{"compound": "ZrWO4", "space_group": "P2/c", "method": "DFT (PBEsol)", "density of states within about 0.4 eV of the Fermi level [states/eV per atom]": 0.609}
{"compound": "Ba2 Fe1 Nb1 O6", "space_group": "P4/mmm", "system": "FM ordering", "method": "DFT (LDA)", "density of states within about 0.4 eV of the Fermi level [states/eV per atom]": 0.227, "spin polarisation near the Fermi level [%]": -40.93, "largest spin moment on one atom [μB]": 3.254}